* gas-phase adduct of Ta(NH2)3F2 with NH3 preceding protonolysis to Ta(NH2)4F and HF, singlet: ωB97X-D3(BJ) d(H–F) for the bond formed by the reaction 2.35 angstrom, H-F MBO (bond formed on reaction) 0.00
* amorphous indium gallium oxide with an atomic In:Ga ratio of 3:1, In atom (neighbours O at 2.12, 2.19, 2.21, 2.22 and 2.41 Å; H at 1.85 Å; nearest metal In at 3.03 Å; 1.85 Å from the defect) at an O vacancy holding one H (charge -1; as H on metal; the missing O was bonded to 3 In and 1 Ga; nearest metals In at 2.1 Å, In at 2.2 Å, Ga at 2.5 Å, In at 2.7 Å and In at 3.6 Å): r²SCAN (remark: not checked against measurements; a learned potential made the glass; it may ionize in a larger cell; metals trap two of the electrons, and in HSE06 such forms are almost never as stable as charge +1; without the cell's charged background, about 0.2 eV higher per unit of positive charge; with the core hole its sign may differ) In 1s binding energy shift in the initial-state approximation, relative to the In mean in the pristine film 0.49 eV, initial-state indium 1s core-electron binding energy minus that of the same atom without the defect 0.21 eV
* slab of Pca2_1 Hf0.5Zr0.5O2(001) in contact on both sides with the Si face of short-circuited CoSi2(001) electrodes, 8 cation planes thick, ordered alloy, fluorite-type CoSi2 strained to fit the film, abrupt single-domain model, polarization counted from cubic fluorite, with 1/2 O added for each outermost cation at its top interface, polarized toward the top interface, planes counted from the interface that the polarization points away from: r²SCAN+rVV10 (remark: not checked against measurements; the electrode is strained by up to 5.1%) polar cation–anion off-centring along the film normal in cation layer 2 0.27 angstrom, polar cation–anion off-centring along the film normal in cation layer 3 0.27 angstrom, polar cation–anion off-centring along the film normal in cation layer 4 0.27 angstrom, polar cation–anion off-centring along the film normal in cation layer 5 0.27 angstrom, polar cation–anion off-centring along the film normal in cation layer 6 0.27 angstrom, polar cation–anion off-centring along the film normal in cation layer 7 0.26 angstrom
* wurtzite AlN [P63mc], Ru-on-Al substitution, charge -2, 3 unpaired electrons, no free-carrier scattering, 1e20 defects/cm³, averaged over directions: HSE06 (partly with r²SCAN force constants) + T-matrix and Boltzmann transport (remark: the same calculation in r2SCAN missed its lab check on dopants that give free carriers; the defect's scattering is probably a little low; leaves out scattering by the defect's spin or reorientation) phonon thermal conductivity kph at 300 K for a Casimir length of 20 nm 25.9 W/m·K, phonon thermal conductivity kph at 300 K for a Casimir length of 100 nm 49.3 W/m·K, phonon thermal conductivity kph at 300 K for a Casimir length of 1000 nm 72.8 W/m·K
* the reaction Ti(CH3CH(CH3)O)* → Ti* + CH3CH(CH3)O* on Si/Ti-terminated Ti5Si3(0001): optB88-vdW//rev-vdW-DF2 (remark: this method puts whole depositions too far uphill; the program warned about an electronic state) reaction energy relative to isolated adsorbed species, without coadsorbate interactions -0.47 eV
* (-111)-oriented monoclinic ZrO2 after surface hydroxylation (4.5 × 10¹⁴ OH/cm² in bridging sites), surface Zr atom (bonded to 6 O, and to N of the adsorbate; 1.2 Å below the adsorbate-free surface's top heavy atom) beside the adsorbed product of the step O-Zr(C5H5)(NMe2)2* → O-Zr(C5H5)(NMeCH2)* + HNMe2 (earlier: ZrCp(NMe2)3 binds at O-H and loses NMe2 as HNMe2), coverage 0.75 per nm²: PBEsol ΔSCF on r²SCAN+rVV10 geometries (remark: its lab check passed, but had no case like this; its calibration, in a metal, may not carry over; the product may have lower forms; less sure, as electrons probably drifted into a level that the hole pulls down; less sure for a transition metal in a compound) binding energy Eb of the zirconium 3d5/2 level with respect to the vacuum level of the surface without adsorbates (calibrated to one measured line) 185.79 eV
* amorphous indium gallium oxide with an atomic In:Ga ratio of 1:2, O atom (bonded to 1 In and 2 Ga; 2.59 Å from the defect) at interstitial H (charge -1; as H on metal; nearest metals Ga at 1.7 Å, Ga at 1.9 Å, In at 3.3 Å, Ga at 3.4 Å and Ga at 3.4 Å): HSE06 on r²SCAN geometries (remark: such values missed their lab check; a learned potential made the glass; usually not the lowest form at this charge) C_Q (e²qQ/h) of ¹⁷O 5.43 MHz
* C-type Y2O3, Al-on-Y substitution paired with a missing O atom, charge 0, on the Y site with 6 O at 2.25 to 2.33 Å, atom: O with 1 Al at 1.84 Å and 3 Y at 2.31 to 2.42 Å, 1.8 Å from the defect: PBEsol ΔSCF on r²SCAN geometries (remark: such values missed their lab check) O 1s core-level shift (CLS) referenced to the ideal bulk crystal 0.15 eV
* GeO2 on Ge(001), Ge atom (bonded to 1 H at 1.66 Å and 3 Ge at 2.43 to 2.44 Å; bonded to the added H; 8.2 Å into the Ge from the interface) at interstitial H (charge +1; 7.3 Å into the Ge from the interface) in a stack: HSE06 (remark: one small model of the interface) ground-state IAO charge of Ge 0.18 e
* a Si dangling bond (backed by two C and one O) with added H near the interface of SiO2 on 3C-SiC(001), 0.8 Å into the 3C-SiC from interface 2: HSE06 (remark: one site in one model; a lower structure may be missing; this method missed its lab check) H binding energy at fixed charge state q = 0 (free-atom reference, positive = bound) 3.39 eV, binding energy (positive if bound) relative to a free H atom (Fermi level at the VBM of 3C-SiC) 1.53 eV, binding energy (positive if bound) relative to a free H atom (Fermi level at mid-gap of 3C-SiC) 2.65 eV, binding energy (positive if bound) relative to a free H atom (Fermi level at the CBM of 3C-SiC) 3.39 eV
* beta-Ga2O3, Be-on-Ga substitution paired with a C-on-O substitution, charge +1, on the O site with 3 Ga at 1.84 to 1.94 Å and the Ga site with 4 O at 1.84 to 1.87 Å, atom: O with 1 C at 1.28 Å and 1 Ga at 1.97 Å, 1.3 Å from the defect: HSE06 ΔSCF on r²SCAN geometries (remark: such values missed their lab check) O 1s BE shift referenced to the same crystallographic site in the pristine host 2.23 eV, O 1s core-level binding energy shift relative to the average over O sites in the perfect crystal 2.00 eV
* HfZrO4 [Pc], Al-on-Hf substitution paired with a N-on-O substitution, polar orthorhombic phase, Hf and Zr in alternate (001) planes, charge -1, spin 1/2, on the O site with 2 Hf and 1 Zr at a mean 2.11 Å, about C1 symmetry, nucleus: Zr with 6 O at 2.01 to 2.34 Å and 1 N at 2.25 Å, 2.25 Å from the atom with the most spin: HSE06 (remark: this charge is never the stable one; the isotropic part is numerically unsure by about 3 MHz; the isotropic part lacks core polarization) ⁹¹Zr principal hyperfine coupling constant of smallest magnitude 7.00 MHz, A(⁹¹Zr) principal value (middle in magnitude) 9.57 MHz, A(⁹¹Zr) principal value (largest in magnitude) 10.2 MHz